Simulation summary

formula, space group, case, functional, result
Hg2SSe, I41/amd, pressurized to 2 GPa, SevenNet-l3i5 (machine-learned potential), min. optical phonon freq. at Γ (imag. as negative) 33.78 cm⁻¹
BePb2SSe2, P-3m1, -, GGA-PBEsol, min. optical phonon freq. at Γ (imag. as negative) -83.93 cm⁻¹
CdO, R3m, +2% uniaxial strain along [0001], GGA-PBEsol, min. optical phonon freq. at Γ (imag. as negative) 43.16 cm⁻¹
CaNa2SiSe4, I-42m, -, MACE-MPA-0 (machine-learned potential), min. optical phonon freq. at Γ (imag. as negative) 53.74 cm⁻¹
AlZn2Ti, P4/mmm, -, HISS+SOC, min. optical phonon freq. at Γ (imag. as negative) 150.9 cm⁻¹
PF3, Ama2, pressurized to 0.5 GPa, r2SCAN+D3(BJ), min. optical phonon freq. at Γ (imag. as negative) 45.98 cm⁻¹
In4NP2As, R3m, at 4 GPa, PET-MAD-S 1.6 (machine-learned potential), min. optical phonon freq. at Γ (imag. as negative) 33.22 cm⁻¹
BiNa3S4, I-42m, -, PET-OMAD-S (machine-learned potential), min. optical phonon freq. at Γ (imag. as negative) 59.47 cm⁻¹
HgCdSr4As4, Cm, -0.5% isotropic strain within the (001) plane, GGA-PBEsol, min. optical phonon freq. at Γ (imag. as negative) 51.19 cm⁻¹
ZnMg2N2, I4/mmm, pressurized to 4 GPa, GGA-PBEsol, min. optical phonon freq. at Γ (imag. as negative) 161.3 cm⁻¹; average lattice thermal conductivity at 300 K 21.48 W/m·K; lattice thermal conductivity κ⊥ (normal to c) at 300 K 20.57 W/m·K; lattice contribution to the c-axis thermal conductivity at 300 K 23.32 W/m·K; directionally averaged lattice thermal conductivity at 300 K without isotope scattering 23.11 W/m·K
Ga4HgP4Se, R3m, "+1.5% (0001) biaxial strain, out-of-plane dimension fixed", GGA-PBEsol, min. optical phonon freq. at Γ (imag. as negative) 25.04 cm⁻¹
BePbGe2P4, I-4, -, GGA-PBEsol, min. optical phonon freq. at Γ (imag. as negative) 35.45 cm⁻¹